DFT results

KLiCu2Te2 in P-3m1 by r2SCAN+rVV10 => density 5.22 g/cc, energy relative to competing phases 46 meV per atom, cohesive energy (E_coh) 3.27 eV atom⁻¹
monoclinic V5B4S4 in #10 by PBE => density 4.71 g/cc, energy relative to competing phases 46 meV per atom, cohesive energy (E_coh) 5.79 eV atom⁻¹, total DOS at the Fermi energy 0.42 per eV per atom